Simulation summary

r2SCANh predicts that Zn16Ge15SiO48 (R3) has a magnetization M of 0.0 Bohr magnetons per atom.